First-principles data

gas-phase insertion reaction of SiCl<sub>2</sub> with WF<sub>6</sub> giving W(SiCl<sub>2</sub>F)F<sub>5</sub> by transition-state theory with Eckart tunneling on CCSD(T)//ωB97X-D3(BJ) (remark: the same calculation in ωB97M-V missed its lab check on rates; may be far slower at low pressure; its basis overbinds saddles with such heavy atoms, so the barrier is probably too low) → base-10 logarithm of the limiting high-pressure rate constant k<sub>∞</sub> in cm³ molecule⁻¹ s⁻¹ at 100 °C -21.2, base-10 logarithm of the limiting high-pressure rate constant k<sub>∞</sub> in cm³ molecule⁻¹ s⁻¹ at 200 °C -19.7, base-10 logarithm of the limiting high-pressure rate constant k<sub>∞</sub> in cm³ molecule⁻¹ s⁻¹ at 300 °C -18.8, base-10 logarithm of the limiting high-pressure rate constant k<sub>∞</sub> in cm³ molecule⁻¹ s⁻¹ at 400 °C -18.1
gas-phase abstraction Cu(iPr-amd) + CH3 → Cu(CH3CH(CH3)NC(CH2)NCH(CH3)CH3) + CH4, iPr-amd: N,N'-diisopropylacetamidinate by transition-state theory with Eckart tunneling on r²SCAN-D4//ωB97X-D3(BJ) (remark: not checked against measurements) → base-10 logarithm of the limiting high-pressure rate constant k<sub>∞</sub> in cm³ molecule⁻¹ s⁻¹ at 100 °C -16.4, base-10 logarithm of the limiting high-pressure rate constant k<sub>∞</sub> in cm³ molecule⁻¹ s⁻¹ at 200 °C -15.9, base-10 logarithm of the limiting high-pressure rate constant k<sub>∞</sub> in cm³ molecule⁻¹ s⁻¹ at 300 °C -15.5, base-10 logarithm of the limiting high-pressure rate constant k<sub>∞</sub> in cm³ molecule⁻¹ s⁻¹ at 400 °C -15.2
Rh(Me-amd)(CO) + H<sub>2</sub>O → RhH(Me-amd)(OH)(CO) (oxidative addition, gas phase), Me-amd: N,N'-dimethylacetamidinate by transition-state theory with Eckart tunneling on PBE0-D3(BJ)//ωB97X-D3(BJ) (remark: the same calculation in ωB97M-V missed its lab check on rates; may be far slower at low pressure) → base-10 logarithm of the limiting high-pressure rate constant k<sub>∞</sub> in cm³ molecule⁻¹ s⁻¹ at 100 °C -16.2, base-10 logarithm of the limiting high-pressure rate constant k<sub>∞</sub> in cm³ molecule⁻¹ s⁻¹ at 200 °C -15.7, base-10 logarithm of the limiting high-pressure rate constant k<sub>∞</sub> in cm³ molecule⁻¹ s⁻¹ at 300 °C -15.3, base-10 logarithm of the limiting high-pressure rate constant k<sub>∞</sub> in cm³ molecule⁻¹ s⁻¹ at 400 °C -15.0
reaction of MoF<sub>6</sub> with H<sub>2</sub>O<sub>2</sub> to form Mo(OOH)F<sub>5</sub> and HF in the gas phase by transition-state theory with Eckart tunneling on CCSD(T)//ωB97X-D3(BJ) (remark: the same calculation in ωB97M-V missed its lab check on rates; its basis overbinds saddles with such heavy atoms, so the barrier is probably too low) → base-10 logarithm of the limiting high-pressure rate constant k<sub>∞</sub> in cm³ molecule⁻¹ s⁻¹ at 100 °C -22.0, base-10 logarithm of the limiting high-pressure rate constant k<sub>∞</sub> in cm³ molecule⁻¹ s⁻¹ at 200 °C -20.3, base-10 logarithm of the limiting high-pressure rate constant k<sub>∞</sub> in cm³ molecule⁻¹ s⁻¹ at 300 °C -19.2, base-10 logarithm of the limiting high-pressure rate constant k<sub>∞</sub> in cm³ molecule⁻¹ s⁻¹ at 400 °C -18.3
abstraction SiH(CH<sub>3</sub>)<sub>3</sub>(g) + O(g) → Si(CH<sub>3</sub>)<sub>3</sub>(g) + OH(g) by transition-state theory with Eckart tunneling on PW6B95-D3(BJ)//ωB97X-D3(BJ) (remark: a lower saddle may exist) → base-10 logarithm of the limiting high-pressure rate constant k<sub>∞</sub> in cm³ molecule⁻¹ s⁻¹ at 100 °C -9.5, base-10 logarithm of the limiting high-pressure rate constant k<sub>∞</sub> in cm³ molecule⁻¹ s⁻¹ at 200 °C -9.7, base-10 logarithm of the limiting high-pressure rate constant k<sub>∞</sub> in cm³ molecule⁻¹ s⁻¹ at 300 °C -9.9, base-10 logarithm of the limiting high-pressure rate constant k<sub>∞</sub> in cm³ molecule⁻¹ s⁻¹ at 400 °C -10.1
gas-phase abstraction Si(CH3)3(N(CH3)2) + OH → Si(CH2)(CH3)2(N(CH3)2) + H2O by transition-state theory with Eckart tunneling on r²SCAN-D4//ωB97X-D3(BJ) → base-10 logarithm of the limiting high-pressure rate constant k<sub>∞</sub> in cm³ molecule⁻¹ s⁻¹ at 100 °C -9.7, base-10 logarithm of the limiting high-pressure rate constant k<sub>∞</sub> in cm³ molecule⁻¹ s⁻¹ at 200 °C -10.3, base-10 logarithm of the limiting high-pressure rate constant k<sub>∞</sub> in cm³ molecule⁻¹ s⁻¹ at 300 °C -10.8, base-10 logarithm of the limiting high-pressure rate constant k<sub>∞</sub> in cm³ molecule⁻¹ s⁻¹ at 400 °C -11.1
the gas-phase oxidative addition Ir(acac)(CO) + CH4 → IrH(acac)(CH3)(CO), acac: acetylacetonate by transition-state theory with Eckart tunneling on PBE0-D3(BJ)//ωB97X-D3(BJ) (remark: the same calculation in ωB97M-V missed its lab check on rates; in ωB97M-V at 300 °C it's limited by collisions, so only an upper bound; overstated, as the saddle lies below the reactants; may be far slower at low pressure) → base-10 logarithm of the limiting high-pressure rate constant k<sub>∞</sub> in cm³ molecule⁻¹ s⁻¹ at 100 °C -9.2, base-10 logarithm of the limiting high-pressure rate constant k<sub>∞</sub> in cm³ molecule⁻¹ s⁻¹ at 200 °C -9.2, base-10 logarithm of the limiting high-pressure rate constant k<sub>∞</sub> in cm³ molecule⁻¹ s⁻¹ at 300 °C -9.2, base-10 logarithm of the limiting high-pressure rate constant k<sub>∞</sub> in cm³ molecule⁻¹ s⁻¹ at 400 °C -9.1
reaction of SiCl(CH<sub>3</sub>)<sub>3</sub> with HCOOH to form Si(CH<sub>3</sub>)<sub>3</sub>(OCHO) and HCl in the gas phase by transition-state theory with Eckart tunneling on PBE0-D3(BJ)//ωB97X-D3(BJ) (remark: the same calculation in ωB97M-V missed its lab check on rates) → base-10 logarithm of the limiting high-pressure rate constant k<sub>∞</sub> in cm³ molecule⁻¹ s⁻¹ at 100 °C -28.5, base-10 logarithm of the limiting high-pressure rate constant k<sub>∞</sub> in cm³ molecule⁻¹ s⁻¹ at 200 °C -25.7, base-10 logarithm of the limiting high-pressure rate constant k<sub>∞</sub> in cm³ molecule⁻¹ s⁻¹ at 300 °C -23.8, base-10 logarithm of the limiting high-pressure rate constant k<sub>∞</sub> in cm³ molecule⁻¹ s⁻¹ at 400 °C -22.5
the gas-phase reaction C6H5NH2 + SiCl(OSiH3)3 → HCl + Si(OSiH3)3(NHC6H5), second reactant: a molecular model of a chloride; surface modeled: silica by transition-state theory with Eckart tunneling on r²SCAN-D4//ωB97X-D3(BJ) (remark: not checked against measurements) → base-10 logarithm of the limiting high-pressure rate constant k<sub>∞</sub> in cm³ molecule⁻¹ s⁻¹ at 100 °C -24.5, base-10 logarithm of the limiting high-pressure rate constant k<sub>∞</sub> in cm³ molecule⁻¹ s⁻¹ at 200 °C -23.1, base-10 logarithm of the limiting high-pressure rate constant k<sub>∞</sub> in cm³ molecule⁻¹ s⁻¹ at 300 °C -22.1, base-10 logarithm of the limiting high-pressure rate constant k<sub>∞</sub> in cm³ molecule⁻¹ s⁻¹ at 400 °C -21.4
reaction of SiCl<sub>4</sub> with N<sub>2</sub>H<sub>4</sub> to form SiCl<sub>3</sub>NHNH<sub>2</sub> and HCl in the gas phase by transition-state theory with Eckart tunneling on PBE0-D3(BJ)//ωB97X-D3(BJ) (remark: the same calculation in ωB97M-V missed its lab check on rates) → base-10 logarithm of the limiting high-pressure rate constant k<sub>∞</sub> in cm³ molecule⁻¹ s⁻¹ at 100 °C -21.2, base-10 logarithm of the limiting high-pressure rate constant k<sub>∞</sub> in cm³ molecule⁻¹ s⁻¹ at 200 °C -19.7, base-10 logarithm of the limiting high-pressure rate constant k<sub>∞</sub> in cm³ molecule⁻¹ s⁻¹ at 300 °C -18.7, base-10 logarithm of the limiting high-pressure rate constant k<sub>∞</sub> in cm³ molecule⁻¹ s⁻¹ at 400 °C -18.0
the gas-phase insertion Pt(CH3)2(cod) + SiCl2 → Pt(SiCl2CH3)(CH3)(cod), cod: 1,5-cyclooctadiene by transition-state theory with Eckart tunneling on PW6B95-D3(BJ)//ωB97X-D3(BJ) (remark: the same calculation in ωB97M-V missed its lab check on rates; overstated, as the saddle lies below the reactants; may be far slower at low pressure) → base-10 logarithm of the limiting high-pressure rate constant k<sub>∞</sub> in cm³ molecule⁻¹ s⁻¹ at 100 °C -9.7, base-10 logarithm of the limiting high-pressure rate constant k<sub>∞</sub> in cm³ molecule⁻¹ s⁻¹ at 200 °C -10.4, base-10 logarithm of the limiting high-pressure rate constant k<sub>∞</sub> in cm³ molecule⁻¹ s⁻¹ at 300 °C -11.3, base-10 logarithm of the limiting high-pressure rate constant k<sub>∞</sub> in cm³ molecule⁻¹ s⁻¹ at 400 °C -12.0
protonolysis channel of the gas-phase Al(CH<sub>3</sub>)<sub>3</sub> + (CH<sub>3</sub>)<sub>3</sub>CNH<sub>2</sub> reaction leading to Al((CH<sub>3</sub>)<sub>3</sub>CNH)(CH<sub>3</sub>)<sub>2</sub> + CH<sub>4</sub> by transition-state theory with Eckart tunneling on r²SCAN-D4//ωB97X-D3(BJ) (remark: the same calculation in ωB97M-V missed its lab check on rates) → base-10 logarithm of the limiting high-pressure rate constant k<sub>∞</sub> in cm³ molecule⁻¹ s⁻¹ at 100 °C -15.1, base-10 logarithm of the limiting high-pressure rate constant k<sub>∞</sub> in cm³ molecule⁻¹ s⁻¹ at 200 °C -15.0, base-10 logarithm of the limiting high-pressure rate constant k<sub>∞</sub> in cm³ molecule⁻¹ s⁻¹ at 300 °C -15.0, base-10 logarithm of the limiting high-pressure rate constant k<sub>∞</sub> in cm³ molecule⁻¹ s⁻¹ at 400 °C -14.9
abstraction Ga(CH<sub>3</sub>)<sub>3</sub>(g) + H(g) → Ga(CH<sub>2</sub>)(CH<sub>3</sub>)<sub>2</sub>(g) + H<sub>2</sub>(g) by transition-state theory with Eckart tunneling on PW6B95-D3(BJ)//ωB97X-D3(BJ) → base-10 logarithm of the limiting high-pressure rate constant k<sub>∞</sub> in cm³ molecule⁻¹ s⁻¹ at 100 °C -13.4, base-10 logarithm of the limiting high-pressure rate constant k<sub>∞</sub> in cm³ molecule⁻¹ s⁻¹ at 200 °C -12.8, base-10 logarithm of the limiting high-pressure rate constant k<sub>∞</sub> in cm³ molecule⁻¹ s⁻¹ at 300 °C -12.3, base-10 logarithm of the limiting high-pressure rate constant k<sub>∞</sub> in cm³ molecule⁻¹ s⁻¹ at 400 °C -12.0
homogeneous gas reaction in which IrF₆ and AlCl₃ swap ligands to yield IrClF₅ and AlCl₂F by transition-state theory with Eckart tunneling on PW6B95-D3(BJ)//ωB97X-D3(BJ) (remark: not checked against measurements; the pair may be trapped as a complex; strong spin-orbit coupling is left out) → base-10 logarithm of the limiting high-pressure rate constant k<sub>∞</sub> in cm³ molecule⁻¹ s⁻¹ at 100 °C -15.8, base-10 logarithm of the limiting high-pressure rate constant k<sub>∞</sub> in cm³ molecule⁻¹ s⁻¹ at 200 °C -15.3, base-10 logarithm of the limiting high-pressure rate constant k<sub>∞</sub> in cm³ molecule⁻¹ s⁻¹ at 300 °C -14.9, base-10 logarithm of the limiting high-pressure rate constant k<sub>∞</sub> in cm³ molecule⁻¹ s⁻¹ at 400 °C -14.6
the gas-phase abstraction AlF3 + SiCl3 → AlF2 + SiCl3F by transition-state theory with Eckart tunneling on PBE0-D3(BJ)//ωB97X-D3(BJ) (remark: a lower saddle may exist) → base-10 logarithm of the limiting high-pressure rate constant k<sub>∞</sub> in cm³ molecule⁻¹ s⁻¹ at 100 °C -16.4, base-10 logarithm of the limiting high-pressure rate constant k<sub>∞</sub> in cm³ molecule⁻¹ s⁻¹ at 200 °C -16.0, base-10 logarithm of the limiting high-pressure rate constant k<sub>∞</sub> in cm³ molecule⁻¹ s⁻¹ at 300 °C -15.7, base-10 logarithm of the limiting high-pressure rate constant k<sub>∞</sub> in cm³ molecule⁻¹ s⁻¹ at 400 °C -15.5
the gas-phase ligand exchange WOCl4 + SiH2I2 → WOCl3I + SiH2ClI by transition-state theory with Eckart tunneling on PW6B95-D3(BJ)//ωB97X-D3(BJ) (remark: not checked against measurements) → base-10 logarithm of the limiting high-pressure rate constant k<sub>∞</sub> in cm³ molecule⁻¹ s⁻¹ at 100 °C -24.8, base-10 logarithm of the limiting high-pressure rate constant k<sub>∞</sub> in cm³ molecule⁻¹ s⁻¹ at 200 °C -22.8, base-10 logarithm of the limiting high-pressure rate constant k<sub>∞</sub> in cm³ molecule⁻¹ s⁻¹ at 300 °C -21.5, base-10 logarithm of the limiting high-pressure rate constant k<sub>∞</sub> in cm³ molecule⁻¹ s⁻¹ at 400 °C -20.5
the gas-phase protolysis Ni(CH2CHCH2)2 + HCOOH → Ni(CH2CHCH2)(HCOO) + CH3CHCH2 by transition-state theory with Eckart tunneling on r²SCAN-D4//ωB97X-D3(BJ) (remark: the same calculation in ωB97M-V missed its lab check on rates) → base-10 logarithm of the limiting high-pressure rate constant k<sub>∞</sub> in cm³ molecule⁻¹ s⁻¹ at 100 °C -15.1, base-10 logarithm of the limiting high-pressure rate constant k<sub>∞</sub> in cm³ molecule⁻¹ s⁻¹ at 200 °C -15.0, base-10 logarithm of the limiting high-pressure rate constant k<sub>∞</sub> in cm³ molecule⁻¹ s⁻¹ at 300 °C -14.9, base-10 logarithm of the limiting high-pressure rate constant k<sub>∞</sub> in cm³ molecule⁻¹ s⁻¹ at 400 °C -14.8
the gas-phase reaction MoOF4 + HOSiH2OSiH2OH → MoO(OSiH2OSiH2OH)F3 + HF, path: proton relay through the neighboring OH; second reactant: a molecular model of a pair of neighbouring silanols; surface modeled: silica by transition-state theory with Eckart tunneling on ωB97M-V//ωB97X-D3(BJ) (remark: not checked against measurements; the direct proton transfer may be lower; overstated, as the saddle lies below the reactants) → base-10 logarithm of the limiting high-pressure rate constant k<sub>∞</sub> in cm³ molecule⁻¹ s⁻¹ at 100 °C -16.2, base-10 logarithm of the limiting high-pressure rate constant k<sub>∞</sub> in cm³ molecule⁻¹ s⁻¹ at 200 °C -16.3, base-10 logarithm of the limiting high-pressure rate constant k<sub>∞</sub> in cm³ molecule⁻¹ s⁻¹ at 300 °C -16.3, base-10 logarithm of the limiting high-pressure rate constant k<sub>∞</sub> in cm³ molecule⁻¹ s⁻¹ at 400 °C -16.3
reaction of In(CH<sub>3</sub>)<sub>3</sub> with HI to form In(CH<sub>3</sub>)<sub>2</sub>I and CH<sub>4</sub> in the gas phase by transition-state theory with Eckart tunneling on r²SCAN-D4//ωB97X-D3(BJ) (remark: the same calculation in ωB97M-V missed its lab check on rates) → base-10 logarithm of the limiting high-pressure rate constant k<sub>∞</sub> in cm³ molecule⁻¹ s⁻¹ at 100 °C -12.8, base-10 logarithm of the limiting high-pressure rate constant k<sub>∞</sub> in cm³ molecule⁻¹ s⁻¹ at 200 °C -13.0, base-10 logarithm of the limiting high-pressure rate constant k<sub>∞</sub> in cm³ molecule⁻¹ s⁻¹ at 300 °C -13.0, base-10 logarithm of the limiting high-pressure rate constant k<sub>∞</sub> in cm³ molecule⁻¹ s⁻¹ at 400 °C -13.1
the gas-phase oxygen transfer Ir(C2H4)Cp + N2O → IrO(C2H4)Cp + N2 by transition-state theory with Eckart tunneling on ωB97M-V//ωB97X-D3(BJ) (remark: this method missed its lab check on rates; spin-contaminated) → base-10 logarithm of the limiting high-pressure rate constant k<sub>∞</sub> in cm³ molecule⁻¹ s⁻¹ at 100 °C -19.1, base-10 logarithm of the limiting high-pressure rate constant k<sub>∞</sub> in cm³ molecule⁻¹ s⁻¹ at 200 °C -18.1, base-10 logarithm of the limiting high-pressure rate constant k<sub>∞</sub> in cm³ molecule⁻¹ s⁻¹ at 300 °C -17.3, base-10 logarithm of the limiting high-pressure rate constant k<sub>∞</sub> in cm³ molecule⁻¹ s⁻¹ at 400 °C -16.8
gas-phase reaction SiCl(CH3)3 + cyclo[NHSiH2NHSiH2] → Si(CH3)3(cyclo[NSiH2NHSiH2]) + HCl, second reactant: a molecular model of a silazane ring of two Si; surface modeled: silicon nitride by transition-state theory with Eckart tunneling on PW6B95-D3(BJ)//ωB97X-D3(BJ) (remark: not checked against measurements; a structure keeps a stray imaginary mode) → base-10 logarithm of the limiting high-pressure rate constant k<sub>∞</sub> in cm³ molecule⁻¹ s⁻¹ at 100 °C -30.6, base-10 logarithm of the limiting high-pressure rate constant k<sub>∞</sub> in cm³ molecule⁻¹ s⁻¹ at 200 °C -27.4, base-10 logarithm of the limiting high-pressure rate constant k<sub>∞</sub> in cm³ molecule⁻¹ s⁻¹ at 300 °C -25.3, base-10 logarithm of the limiting high-pressure rate constant k<sub>∞</sub> in cm³ molecule⁻¹ s⁻¹ at 400 °C -23.8
reaction of Si(CH<sub>3</sub>)<sub>4</sub> with HCOOH to form Si(CH<sub>3</sub>)<sub>3</sub>(OCHO) and CH<sub>4</sub> in the gas phase by transition-state theory with Eckart tunneling on r²SCAN-D4//ωB97X-D3(BJ) (remark: the same calculation in ωB97M-V missed its lab check on rates) → base-10 logarithm of the limiting high-pressure rate constant k<sub>∞</sub> in cm³ molecule⁻¹ s⁻¹ at 100 °C -35.6, base-10 logarithm of the limiting high-pressure rate constant k<sub>∞</sub> in cm³ molecule⁻¹ s⁻¹ at 200 °C -31.2, base-10 logarithm of the limiting high-pressure rate constant k<sub>∞</sub> in cm³ molecule⁻¹ s⁻¹ at 300 °C -28.2, base-10 logarithm of the limiting high-pressure rate constant k<sub>∞</sub> in cm³ molecule⁻¹ s⁻¹ at 400 °C -26.1
gas-phase protolysis Ir(acac)(CO)2 + HCl → IrCl(CO)2 + Hacac, Hacac: acetylacetone (enol), acac: acetylacetonate by transition-state theory with Eckart tunneling on PW6B95-D3(BJ)//ωB97X-D3(BJ) (remark: the same calculation in ωB97M-V missed its lab check on rates) → base-10 logarithm of the limiting high-pressure rate constant k<sub>∞</sub> in cm³ molecule⁻¹ s⁻¹ at 100 °C -23.8, base-10 logarithm of the limiting high-pressure rate constant k<sub>∞</sub> in cm³ molecule⁻¹ s⁻¹ at 200 °C -21.5, base-10 logarithm of the limiting high-pressure rate constant k<sub>∞</sub> in cm³ molecule⁻¹ s⁻¹ at 300 °C -20.0, base-10 logarithm of the limiting high-pressure rate constant k<sub>∞</sub> in cm³ molecule⁻¹ s⁻¹ at 400 °C -18.9
the gas-phase protolysis Si(CH3)3(N(CH3)2) + HI → SiI(CH3)3 + HN(CH3)2 by transition-state theory with Eckart tunneling on PW6B95-D3(BJ)//ωB97X-D3(BJ) (remark: the same calculation in ωB97M-V missed its lab check on rates; overstated, as the saddle lies below the reactants) → base-10 logarithm of the limiting high-pressure rate constant k<sub>∞</sub> in cm³ molecule⁻¹ s⁻¹ at 100 °C -16.1, base-10 logarithm of the limiting high-pressure rate constant k<sub>∞</sub> in cm³ molecule⁻¹ s⁻¹ at 200 °C -15.8, base-10 logarithm of the limiting high-pressure rate constant k<sub>∞</sub> in cm³ molecule⁻¹ s⁻¹ at 300 °C -15.6, base-10 logarithm of the limiting high-pressure rate constant k<sub>∞</sub> in cm³ molecule⁻¹ s⁻¹ at 400 °C -15.4